With r²SCAN, we obtain for trigonal Pb2GeSn (space group P3m1) (-2.4% equibiaxial strain in (0001)) a length of lattice vector a of 4.504 Å, a lattice constant c of 15.49 Å, a mass density of 7.391 g cm⁻³, a mean NN distance of 2.774 Å, a shortest Sn–X distance (X in the first shell) of 2.796 Å and a maximum distance from Sn to its first-shell neighbors of 2.858 Å.